DFT results

1. bare Ru(0001) versus α-cristobalite SiO2(101) with 4.9 single silanols per nm², initial uptake of (1-ethyl-1,4-cyclohexadiene)(ethylbenzene)ruthenium with no inhibitor, P_prec = 10 Pa: transition-state theory on r²SCAN+rVV10 (no better than guessing on published processes) (remark: this method missed its lab check on sticking probabilities; first steps on ideal surfaces, not a film's selectivity; the limits are for a further step that takes 1 s or no time; this approach missed its lab check on selectivity; uptake on Ru(0001) may be too high; uptake on hydroxylated cristobalite is rough) lower limit of log10 of the uptake rate on Ru(0001) over that on hydroxylated cristobalite (150 °C) 7.5, lower limit of log10 of the uptake rate on Ru(0001) over that on hydroxylated cristobalite (250 °C) 7.3, lower limit of log10 of the uptake rate on Ru(0001) over that on hydroxylated cristobalite (350 °C) 7.1, upper limit of log10 of the uptake rate on Ru(0001) over that on hydroxylated cristobalite (150 °C) 14.1, upper limit of log10 of the uptake rate on Ru(0001) over that on hydroxylated cristobalite (250 °C) 14.9, upper limit of log10 of the uptake rate on Ru(0001) over that on hydroxylated cristobalite (350 °C) 13.4